| crystal | space group | case | functional | density of states within about 0.4 eV of the Fermi level [states/eV per atom] |
|---|---|---|---|---|
| Ag5CuSn2 | No. 42 | Ni incorporated on the Ag sublattice (Ni(Ag)) (site 2 of 5), 1-in-20 replacement | HSE06 hybrid DFT | 0.260 |